crystal, system, functional, remark, transition level above valence band of monoclinic HfO2 (0/-1) [eV]
interstitial O near the monoclinic HfO2(001)/amorphous SiO2 interface, "distance to interface 2 = 5.4 Å, in a-SiO2, CN(Si) = 2 at q = 0, CN(Si) = 2 at q = -2", HISS, one site in one model; a metastable level in HSE06; the defect moves or rebonds away from this site; the same calculation in HSE06 missed its lab check, 3.49